{"compound": "Hf3ZrCo2", "space_group": "#26", "method": "DFT-r2SCAN", "V/N [A^3/atom]": 18.1}
{"compound": "Fr2PuCl6", "space_group": "P-3m1", "method": "r²SCAN+U", "V/N [A^3/atom]": 34.3}
{"compound": "LaYbOs2Si2", "space_group": "#99", "method": "DFT-r2SCAN", "V/N [A^3/atom]": 20.5}
{"compound": "Sc3Ni2Si2", "space_group": "Pbcm", "method": "DFT-r2SCAN", "V/N [A^3/atom]": 16.1}
{"compound": "NiPt3", "space_group": "P63/mmc", "method": "DFT-r2SCAN", "V/N [A^3/atom]": 14.4}
{"compound": "RbRu2(P2O7)2", "space_group": "#2", "method": "DFT-r2SCAN", "V/N [A^3/atom]": 12.7}
{"compound": "FeAl3Si2", "space_group": "#108", "method": "DFT-r2SCAN", "V/N [A^3/atom]": 14.3}
{"compound": "Y2GeO4(CO3)", "space_group": "#2", "method": "DFT-r2SCAN", "V/N [A^3/atom]": 11.9}
{"compound": "Pd2PtGa8", "space_group": "#12", "method": "DFT-r2SCAN", "V/N [A^3/atom]": 16.4}
{"compound": "LiNbOsGe", "space_group": "F-43m", "method": "DFT-r2SCAN", "V/N [A^3/atom]": 14.3}
{"compound": "Ce2Th3PuP6", "space_group": "#12", "method": "DFT-r2SCAN", "V/N [A^3/atom]": 25.4}
{"compound": "Ba5P", "space_group": "#12", "method": "DFT-r2SCAN", "V/N [A^3/atom]": 53.0}
{"compound": "LaAu2InSn", "space_group": "#129", "method": "DFT-r2SCAN", "V/N [A^3/atom]": 24.2}
{"compound": "Sc3ZnO", "space_group": "#63", "method": "DFT-r2SCAN", "V/N [A^3/atom]": 16.6}
{"compound": "YAuTe2", "space_group": "Cm", "method": "r²SCAN+rVV10", "V/N [A^3/atom]": 29.0}
{"compound": "Sc2Rh4GeSi", "space_group": "#38", "method": "DFT-r2SCAN", "V/N [A^3/atom]": 15.2}